Calculated properties

Ca3In2O6 in I4/mmm, at 12 GPa by DFT-PBEsol -> onset of strong absorption (10 per μm) 4.165 eV, reflectance at 589 nm 15.05 %, refractive index at 589 nm 2.267, extinction coefficient at 589 nm 0.012, refractive index at 193 nm 2.495, extinction coefficient at 193 nm 1.207
TaVCo3Cu in R3m by DFT-HSE06 -> lowest optical phonon at the zone centre (negative if imaginary) -73.55 cm⁻¹
rhombohedral CoLa2MnO6 by DFT-PBEsol -> elastic constant C13 127.6 GPa, elastic constant C33 289.8 GPa, elastic constant C44 64.94 GPa, largest spin moment on one atom 2.620 μB, Poisson's ratio (Hill average) 0.371, longitudinal speed of sound in a polycrystal 5.871 km/s
Cr5Al in C2/m by DFT-HSE06 -> elastic Debye temperature 668.7 K